Al$_{7}$P$_{4}$As$_{2}$Sb (space group Cm, No. 8)
functional: GFN1-xTB (tight binding)
bulk modulus: 70 GPa

Fe4Co3Ni (space group Cmmm)
functional: PBEsol
remark: doubtful: it includes the strain energy of another functional's geometry
formation energy per atom: 0.00 eV atom⁻¹